Computed values

Within DFT (r2SCAN), TbCrB4 in Pbam, no. 55 is found to have a total mag. moment w/o 4f contribution of 0.00 μB per formula unit.

Within DFT (r2SCAN), Cu7Ag in P4/mmm, no. 123 is found to have a spectral reflectance R(λ) at 450 nm of 57 %, a spectral reflectance R(λ) at 550 nm of 67 %, a spectral reflectance R(λ) at 633 nm of 72 % and a spectral reflectance R(λ) at 650 nm of 74 %.